First-principles data

r2SCAN+rVV10 with HSE06 band edges gives the P6$_3$/mmc tungsten diselenide (0001)/I4/mmm bismuth oxyselenide (112) heterointerface a valence offset (film less substrate) of 0.20 eV.

HSE06+SOC predicts that an InAlP (6.25% In)/GaAsP (18.75% P) heterostructure, coherently strained to (001)-oriented GaAs$_{0.8125}$P$_{0.1875}$ has an electron barrier from the first layer into the second of 0.400 eV, a hole barrier from the first layer into the second of -0.844 eV, a calculated first layer's gap of 1.999 eV and a calculated second layer's gap of 1.554 eV.

dielectric-dependent PBE0 gives the a-B$_{0.6}$Ta$_{0.4}$O$_{1.9}$/4H-SiC insulator-semiconductor interface (remark: a learned potential made the glass) a calculated insulator gap of 6.771 eV.

r2SCAN gives largely disordered PbZr in contact with a-Al$_2$O$_3$, interfacial oxygen 4.5 nm⁻² (remark: a learned potential made the glass; this method failed its lab check) an effective work function of 3.928 eV.

r2SCAN+rVV10 predicts that Fddd TiSi2(001) on I4mm Pb2ZrTiO6(110) [perovskite (100)] has a shortest distance across of 1.74 Å and an interface dipole of 0.27 eV.

r2SCAN+rVV10 predicts that Pmmn Ag$_3$Sn(100) grown on Cmce iron disilicide (110) (remark: this method failed a lab check: work of separation) has a work of separation of 1.95 J/m².

r2SCAN with HSE06 band edges predicts that the Ni$_3$Ge/zinc selenide (110) metal-semiconductor junction (remark: this method failed its lab check) has an electron barrier of 0.70 eV and a hole barrier of 1.59 eV.

r2SCAN+rVV10 predicts that Fd-3m MgAl2O4(110) on Im-3m Ta(110) (remark: an idealized interface; this method failed its lab check) has an inverse interface capacitance with frozen ions of -1.7 m²/F and an added equivalent oxide thickness with frozen ions of -0.6 Å.

r2SCAN+rVV10 with HSE06 band edges gives R-3c Cr2O3(0001) on R-3c Fe2O3(0001) a valence offset (film less substrate) of 0.40 eV and a conduction offset (film less substrate) of 1.50 eV.

HSE06+SOC gives an In$_{0.25}$Al$_{0.75}$As$_{0.4375}$P$_{0.5625}$/AlGaAs (87.5% Al) heterostructure, coherently strained to (001)-oriented GaAs an electron barrier from the first layer into the second of 0.105 eV, a hole barrier from the first layer into the second of -0.157 eV, a calculated first layer's gap of 2.017 eV and a calculated second layer's gap of 1.965 eV.

r2SCAN+rVV10 with HSE06 band edges predicts that Fd-3m LaPt2(111) on Fm-3m HfO2(111) (remark: this method failed a lab check: a barrier's change between two metals on one substrate) has an electron barrier of 1.16 eV and a hole barrier of 4.27 eV.

r2SCAN+rVV10 gives Pm-3m YPt$_3$(100) grown on C2/m yttrium disilicate (110) a shortest distance across of 2.30 Å and an interface dipole of 0.55 eV.